Simulation summary

antimony(III) azide (P-1), (010) slab by r2SCAN+rVV10 -> IP 7.1 eV
Mg4As2O (R-3), (0001) slab by r2SCAN+rVV10 -> IP 4.2 eV
GaZn2AgO4 (I-42m), (101) slab by r²SCAN -> IP 5.9 eV
BiLa2O2 (P2_1/c), (21-2) slab by r²SCAN -> IP 3.1 eV
zinc(II) oxalate (P2_1/c), (100) slab by r²SCAN -> IP 7.7 eV
B4As3P (I-42m), (102) surface by r²SCAN -> IP 5.5 eV
Sr2VSbO6 (Pna21), (310) surface by r²SCAN -> IP 4.3 eV
CaIn2Se4 (Pnma), (100) surface by r2SCAN+rVV10 -> IP 5.3 eV